{"compound": "amorphous InGaZnO4", "system": "In atom (bonded to 5 O; 2.94 Å from the defect) at an O vacancy (charge 0; the missing O was bonded to 2 Ga and 1 Zn; nearest metals Ga at 1.4 Å, Ga at 1.5 Å, Zn at 2.8 Å, In at 2.9 Å and In at 3.4 Å)", "method": "LAK on r²SCAN geometries", "remark": "such values missed their lab check, which had only other elements; a learned potential made the glass; includes a lasting rearrangement of the glass", "C_Q (e²qQ/h) of ¹¹⁵In [MHz]": -221}
{"compound": "amorphous SiO2 surface at a coverage of 4.1 OH per nm²", "system": "Cl atom (bonded to Ta; Cl-Ta 2.33 Å; one of 4 alike) of intact adsorbed TaCl5, at a coverage of 0.69/nm²", "method": "r²SCAN on r²SCAN+rVV10 geometries", "remark": "one small patch, and a learned potential made the glass; the surface is metastable, as it has a lower form", "Bader effective charge of chlorine in the ground state [e]": -0.54, "atoms-in-molecules (AIM) charge on Cl with the core vacancy present and its charge counted [e]": 0.09, "change in adsorbate Bader electron population from the ground state to the core-hole state (overestimates electron transfer)": 0.07, "initial-state Cl 2p3/2 CLS range over like atoms (max − min) [eV]": 0.20}